Computed values

Task: estimate the WC result for GaAl2SbP2 (P3m1, no. 156).
Answer: formation energy -0.32 eV per atom

Task: estimate the PET-MAD-S 1.6 (machine-learned potential) result for the sodium strontium antimonide NaSrSb (P-62m, no. 189).
Answer: formation energy -1.05 eV per atom

Q: What does r2SCAN give for IrCu (P4/mmm)?
A: The formation energy is 0.27 eV per atom.

Task: estimate the r2SCAN+D3(BJ)-ATM result for Ag2Sn intermetallic (Fm-3m, no. 225).
Answer: formation energy 0.19 eV per atom